Simulation summary

cubic Ga4LaMn3O12 (Im-3, no. 204) by r²SCAN+U → largest sphere-integrated spin magnetic moment 3.37 Bohr magnetons
cadmium ferrite (CdFe2O4) by r²SCAN+U → largest sphere-integrated spin magnetic moment 4.02 Bohr magnetons, total energy of the lowest non-AM ordering minus that of the lowest AM ordering -7.9 meV per magnetic atom
monoclinic Cl6CuMn2 (C2/m, no. 12) by r²SCAN+U+rVV10 → largest sphere-integrated spin magnetic moment 4.40 Bohr magnetons
rhombohedral Br6K4Mn (R-3c, no. 167) by r²SCAN+U+rVV10 → largest sphere-integrated spin magnetic moment 4.58 Bohr magnetons, mean spin-splitting energy over the uppermost 1 eV of the occupied bands 0.006 eV, average spin splitting within 1 eV above the conduction band minimum 0.004 eV, total energy of the lowest non-AM ordering minus that of the lowest AM ordering -0.1 meV per magnetic atom
hexagonal NiSe by DFT (r2SCAN) → largest sphere-integrated spin magnetic moment 1.13 Bohr magnetons, mean spin-splitting energy over the uppermost 1 eV of the occupied bands 0.215 eV, average spin splitting within 1 eV above the conduction band minimum 0.15 eV, total energy of the lowest non-AM ordering minus that of the lowest AM ordering 107 meV per magnetic atom
CaTi3(BO3)4 (C2) by r²SCAN+U → largest sphere-integrated spin magnetic moment 0.70 Bohr magnetons
V6FeRu (Pm-3) by DFT (r2SCAN) → largest sphere-integrated spin magnetic moment 2.01 Bohr magnetons
cubic FeIr (Pm-3m, no. 221) by DFT (r2SCAN) → largest sphere-integrated spin magnetic moment 3.35 Bohr magnetons
EuPdIn (Pnma) by DFT (r2SCAN) → largest sphere-integrated spin magnetic moment 6.79 Bohr magnetons, total energy of the lowest non-AM ordering minus that of the lowest AM ordering -2.6 meV per magnetic atom
monoclinic K3NaPa2Se6 (C2/m, no. 12) by r²SCAN+rVV10 → largest sphere-integrated spin magnetic moment 0.94 Bohr magnetons
triclinic Ag2AuCl6Hg (P1, no. 1) by r²SCAN+rVV10 → largest sphere-integrated spin magnetic moment 0.41 Bohr magnetons
orthorhombic Ag5MnPd6 (Cmmm, no. 65) by DFT (r2SCAN) → largest sphere-integrated spin magnetic moment 4.24 Bohr magnetons
orthorhombic CaO4Ti2 (Cmcm, no. 63) by r²SCAN+U → largest sphere-integrated spin magnetic moment 0.64 Bohr magnetons, total energy of the lowest non-AM ordering minus that of the lowest AM ordering -94 meV per magnetic atom
tetragonal IrO12Sr4Ti3 (P4/m, no. 83) by DFT (r2SCAN) → largest sphere-integrated spin magnetic moment 0.37 Bohr magnetons
tetragonal Fe2Ni2O7Sr (I4/mmm, no. 139) by r²SCAN+U → largest sphere-integrated spin magnetic moment 3.59 Bohr magnetons
triclinic O14P4Ru2Tl (P-1, no. 2) by DFT (r2SCAN) → largest sphere-integrated spin magnetic moment 1.03 Bohr magnetons